Simulation summary

With PBE+D3(BJ), we obtain for ordered W0.75Mo0.25S2 (P-6m2, #187) (under biaxial strain of +0.75% in the (0001) plane) (remark: doubtful) an electron effective mass of 0.67 m_e.
Calculations on Sr2HfPbO6 (Amm2) with DFT (PBE) yield an electron effective mass of 0.26 m_e.
Calculations on willemite-II Si3N4 (I-43d) (+0.8% uniaxial strain along [001]) with GFN1-xTB (tight binding) yield an electron effective mass of 0.76 m_e. Experimentally, Si3N4 (amorphous) has an electron mass of 0.5 m_e (film, approximate value).
With PBE+D3(BJ), we obtain for SnPtS4 (P2/m, #10) an electron effective mass of 0.48 m_e.
Calculations on Mg2CdSn5Se8 (Pm) with rev-vdW-DF2 yield an electron effective mass of 0.26 m_e.
With DFT (PBEsol), we obtain for Al3B5N8 (Cm, #8) (uniaxially strained by -2% along [100]) an electron effective mass of 0.42 m_e.
Calculations on Sr3HfZr2O9 (P4/mmm, #123) with mBJ yield an electron effective mass of 0.64 m_e.
Calculations on hexagonal La2O3 (P-3m1, #164) ((11-20) in-plane biaxial strain of -4.5%, no out-of-plane cell relaxation) with DFT (PBEsol) (remark: doubtful) yield an electron effective mass of 1.27 m_e.
Calculations on a nanosheet of GeBiInTe4 with GLLB-SC yield an electron effective mass of 0.27 m_e.
Calculations on Ta2O5 (Cm) (+4.5% uniaxial strain along [001]) with DFT (PBEsol) yield an electron effective mass of 2.33 m_e.
With DFT (r2SCAN), we obtain for HfGe2Si3N8 (C2) (-3% biaxial strain in the (001) plane) an electron effective mass of 0.46 m_e.
Calculations on Si3Ge2Sn (P3m1, #156) with DFT (r2SCAN) (remark: doubtful) yield an electron effective mass of 0.15 m_e.
Calculations on ZrTiO4 (P21/m) with DFT (r2SCAN) (remark: doubtful: the cell's symmetry or starting geometry may have kept it from a lower structure) yield an electron effective mass of 1.33 m_e.
Calculations on buetschliite (K2CaC2O6) (under biaxial strain of -1.5% in the (0001) plane) with DFT-LDA yield an electron effective mass of 0.92 m_e.
With DFT (PBE), we obtain for GeSi6C7 (R3m, #160) (uniaxially strained by +1% along [11-20]) an electron effective mass of 0.42 m_e.
With DFT (PBE), we obtain for CsInCl2 (Cmcm, #63) (keeping the CsAgCl2 lattice) an electron effective mass of 0.74 m_e.